First-principles data

formula	symmetry	functional	PDOS(E_F) of yttrium 4d orbitals per eV per atom of Y	PDOS(E_F) of zirconium 4d orbitals per eV per atom of Zr	PDOS(E_F) of nickel 3d orbitals per eV per atom of Ni
YZrNi2	P21/m	r2SCAN	0.70	0.91	0.28